{"formula": "LaNa3Cl6", "sg": "R-3, #148", "case": "(11-20)-oriented surface, 3.5-Å-thick slab", "xc": "DFT (PBEsol)", "theoretical band gap [eV]": 4.48}
{"formula": "CuPd2V", "case": "slab cut parallel to the (110) plane, thickness of about 8 Å, with substitution of the outermost Cu by Ni", "xc": "DFT (r2SCAN)", "remark": "doubtful", "theoretical band gap [eV]": 0.00}
{"formula": "IrFeTi2", "sg": "Fm-3m, #225", "case": "(110)-oriented surface, 6.4-Å-thick slab", "xc": "rMS-RPBEl", "remark": "doubtful", "theoretical band gap [eV]": 0.00}
{"formula": "LuRbFr2F6", "sg": "Fm-3m, #225", "xc": "hybrid DFT (HSE06)", "theoretical band gap [eV]": 7.69}
{"formula": "VRbCl6", "sg": "C2/m, #12", "case": "(010)-oriented surface, 13.8-Å-thick slab", "xc": "DFT (PBEsol)", "theoretical band gap [eV]": 0.81}
{"formula": "Ti6C5", "sg": "C2/m, #12", "case": "(110)-oriented surface, 13.1-Å-thick slab", "xc": "hybrid DFT (HSE06)", "theoretical band gap [eV]": 0.00}
{"formula": "Sr4SbTe2Cl", "sg": "I4/mmm, #139", "case": "(100)-oriented surface, 16.3-Å-thick slab", "xc": "DFT (PBEsol)", "theoretical band gap [eV]": 1.02}
{"formula": "MoW9Ta2", "sg": "P-3m1, #164", "case": "(10-10)-oriented surface, 7.8-Å-thick slab", "xc": "hybrid DFT (HSE06)", "theoretical band gap [eV]": 0.00}